Simulation summary

orthorhombic TmAuS₂ [No. 62] by DFT-HSE06 (remark: without spin-orbit coupling) -> valence-band Nv*K* at the HSE06 level 5.4, mh* in the lightest direction (HSE06) 0.51 m_0, HSE06 hole effective mass along the heaviest direction 4.13 m_0, minimum same-k energy spacing between the topmost valence band and the next near the valence band maximum in HSE06 0.00 eV, assured valence-band Fermi surface complexity factor Nv*K* from HSE06 1.3, assured hole density-of-states effective mass (HSE06) 1.39 m_0
hexagonal KV₃S₆ [No. 189] by DFT-r2SCAN -> mass density 2.91 g/cm^3, E_hull (compound itself excluded from the hull) -5 meV/atom, cohesive energy 4.48 eV atom⁻¹
rhombohedral Mg₇Sn₈GeF₄₈ [No. 148] by DFT-r2SCAN -> mass density 4.00 g/cm^3, E_hull (compound itself excluded from the hull) 21 meV/atom, cohesive energy 4.39 eV atom⁻¹
monoclinic MgAl₂GeN₄ [No. 7] by DFT-r2SCAN -> volume per atom 11.0 Å³ per atom